Computed values

[PET-MAD-S 1.6 (machine-learned potential)] Y2Ga3ScN6 (C2, monoclinic) (remark: doubtful: the cell and its end members may not have kept one structure): ΔH_mix relative to Y5ScN6 (C2/m) and Ga5ScN6 (C2/m) = 92.00 meV per atom